Formula  Symmetry  Method  Result
skutterudite Co2Ge3Te3  R-3, rhombohedral  r2SCAN + SOC  valence spin splitting 0.00 meV; valence spin splitting coefficient α 0.00 eV Å; conduction spin splitting 0.00 meV; conduction spin splitting coefficient α 0.00 eV Å
Ca(OH)I  C2/m, monoclinic  r2SCAN + SOC  valence spin splitting 0.00 meV; valence spin splitting coefficient α 0.00 eV Å; conduction spin splitting 0.00 meV; conduction spin splitting coefficient α 0.00 eV Å
InBF4  Pnma  r2SCAN + SOC  valence spin splitting 0.00 meV; valence spin splitting coefficient α 0.00 eV Å; conduction spin splitting 0.00 meV; conduction spin splitting coefficient α 0.00 eV Å
YMoN3 (yttrium molybdenum nitride)  Pmc2_1, orthorhombic  r2SCAN + SOC  valence spin splitting 0.00 meV; conduction spin splitting 51 meV; conduction spin splitting coefficient α 0.35 eV Å
Cs4Pb3Cl10 (cesium lead chloride)  I4/mmm, tetragonal  r2SCAN + SOC  valence spin splitting 0.00 meV; valence spin splitting coefficient α 0.00 eV Å; conduction spin splitting 0.00 meV; conduction spin splitting coefficient α 0.00 eV Å
C3H11Br3InNSi  P21/c  r2SCAN + SOC  valence spin splitting 0.00 meV; valence spin splitting coefficient α 0.00 eV Å; conduction spin splitting 0.00 meV; conduction spin splitting coefficient α 0.00 eV Å
Cs8I3Br5  R-3m, rhombohedral  r2SCAN + SOC  valence spin splitting 0.00 meV; valence spin splitting coefficient α 0.00 eV Å; conduction spin splitting 0.00 meV; conduction spin splitting coefficient α 0.00 eV Å
Ruddlesden–Popper Cs2SnI2Cl2  -  r2SCAN + SOC  valence spin splitting 0.00 meV; valence spin splitting coefficient α 0.00 eV Å; conduction spin splitting 0.00 meV; conduction spin splitting coefficient α 0.00 eV Å
Cs4AuIBr2  P2/m, monoclinic  r2SCAN + SOC  valence spin splitting 0.00 meV; valence spin splitting coefficient α 0.00 eV Å; conduction spin splitting 0.00 meV; conduction spin splitting coefficient α 0.00 eV Å
C20H42S2  P-1, triclinic  r2SCAN + SOC  valence spin splitting 0.00 meV; valence spin splitting coefficient α 0.00 eV Å; conduction spin splitting 0.00 meV; conduction spin splitting coefficient α 0.00 eV Å
C2H8N10O4  P2_1/c, monoclinic  r2SCAN + SOC  valence spin splitting 0.00 meV; valence spin splitting coefficient α 0.00 eV Å; conduction spin splitting 0.00 meV; conduction spin splitting coefficient α 0.00 eV Å
CsAuI4O12  P-1  r2SCAN + SOC  valence spin splitting 0.00 meV; valence spin splitting coefficient α 0.00 eV Å; conduction spin splitting 0.00 meV; conduction spin splitting coefficient α 0.00 eV Å